Computed values

Task: estimate the DFT-PBEsol result for a sheet of rhombohedral Na₂PdCl₆ (sodium hexachloropalladate) [R3̄] (layer count 2).
Answer: valence band maximum below the vacuum level 7.73 eV

Task: estimate the SCAN+rVV10 result for the (112̄0) hexagonal Li₂Ba₂PSb surface [P6̄m2] (7.0 Å thick film).
Answer: valence band maximum below the vacuum level 3.03 eV

Q: What does MVS give for a sheet of monoclinic In₃GaTe₂Se₂ [Pm] (layer count 2) (remark: doubtful)?
A: The valence band maximum below the vacuum level is 5.92 eV.

Task: estimate the DFT (r2SCAN) result for the (11-20) surface of NaSe [P63/mmc] (9.3 Å film).
Answer: valence band maximum below the vacuum level 4.34 eV

Task: estimate the hybrid DFT (HSE06) result for a (101̄0) slab of hexagonal CsBr (cesium bromide) [P6₃/mmc] (12.9 Å thick film).
Answer: valence band maximum below the vacuum level 5.50 eV
When CsBr (Pm-3m) is measured, the ionisation energy is 7.29 eV (photoelectric threshold).

Q: What does DFT (LDA) give for the (101) tetragonal LiYS₂ surface [I4₁/amd] (9.7 Å thick film)?
A: The valence band maximum below the vacuum level is 6.06 eV.

Task: estimate the TM result for a (010) film of LuYO₄ (thickness t ≈ 7 Å (ordered-cell indices), Sc substitution at the outermost Lu sites).
Answer: valence band maximum below the vacuum level 4.34 eV

Task: estimate the hybrid DFT (HSE06) result for the (010) monoclinic InGaSe₃ surface [Cc] (17.9 Å thick film).
Answer: valence band maximum below the vacuum level 6.42 eV

Task: estimate the TASK result for the (110) surface of SrCaSn [F-43m] (10.9 Å film).
Answer: valence band maximum below the vacuum level 3.01 eV

Q: What does DFT-PBEsol give for the (110) cubic Fr₂RbLuF₆ surface [Fm3̄m] (10.2 Å thick film)?
A: The valence band maximum below the vacuum level is 6.40 eV.

Q: What does DFT (LDA) give for a Te substitutional on Se (TeSe) in a sheet of HfSe₂ (hafnium diselenide) (1 out of 32)?
A: The valence band maximum below the vacuum level is 5.78 eV.

Task: estimate the PBEsol+D3 result for a neutral Se-on-Te antisite defect (SeTe) in a sheet of CuBiSeTe (32-atom host supercell).
Answer: valence band maximum below the vacuum level 4.96 eV